Calculated properties

[r2SCAN meta-GGA] (100)-oriented Pm₃CO₂ surface in C2/c: work function = 3.11 eV
[strained cells' levels (r²SCAN, without spin-orbit coupling)] Bi₂SeS₂ in R-3m: electrons' deformation potential = 3.9 eV
[PBE0] beta-Y2Si2O7 in C2/m: computed band gap = 7.37 eV
[r2SCAN meta-GGA] Y₃ZrN₄ in C2/m: magnetic moment = 0.00 μB per atom
[r2SCAN meta-GGA] Ca4Ni2RuC5 in C2/m: shear modulus = 31 GPa, Young's modulus = 83 GPa
[r2SCAN meta-GGA] Zr₃Fe₈Sn in R3m: bulk modulus = 145 GPa
[r²SCAN+D4] (041)-oriented ScSe₅ surface in Cmcm: surface energy = 0.18 J/m²
[r²SCAN+rVV10] KIn₅S₈ in Cm: formation energy = -0.90 eV per atom
[r2SCAN meta-GGA] (3-2-12)-oriented Ti₄Co₃ surface in R-3: surface energy = 2.12 J/m²
[GGA-PBEsol] Ru₅Si₃ in Pbam: bulk modulus = 276 GPa
[r²SCAN, for the best-conducting or the mean polarisation] TiPtZn₂ in F-43m (remark: above a zero of ε1 at 0.39 eV that is too damped to count): energy of the lowest plasmon for the best-conducting or the mean polarisation = 14.43 eV
[rev-vdW-DF2] LiBa₂Zn in R3m: volume = 39.8 Å³ per atom
[Boltzmann equation in r²SCAN] HgBeTe₂ in I-42d: share of the lattice thermal conductivity that is tunnelling between modes at 300 K by the Boltzmann equation in r2SCAN = 5.13 %, ratio of the best direction's lattice thermal conductivity to the worst's at 300 K by the Boltzmann equation in r2SCAN = 1.10, lattice thermal conductivity in its worst direction at 300 K by the Boltzmann equation in r2SCAN = 1.59 W/(m K), mean width of the phonons, as a share of their frequency, at 300 K by the Boltzmann equation in r2SCAN = 2.48 %, mean lattice thermal conductivity at 300 K by the Boltzmann equation in r2SCAN = 1.69 W/(m K)
[r²SCAN, from the Fermi surface] L21 MgNi₂Sn: mean plasma frequency = 6.54 eV
[r2SCAN meta-GGA] (10-14)-oriented Mg₂Pd₃In surface in R-3m (remark: perhaps lowered by a distortion): surface energy = 1.04 J/m²
[HSEsol] chalcopyrite cadmium tin diphosphide: computed least direct gap = 1.20 eV, density = 4.91 g/cm³, energy above competing phases = -13 meV/atom; vs expt.: band gap 1.17 eV (chalcopyrite), density 4.853 g/cm³ (chalcopyrite, X-ray)